Formula  Symmetry  System  Functional  Result
Cu2GaAlO4  P-3m1, No. 164  -  PBEsol  c33 539.1 GPa; c44 33.42 GPa
ordered GeS0.4Se0.6  C2/m, No. 12  under 1.5 GPa  PBEsol  V/N 20 Å³ per atom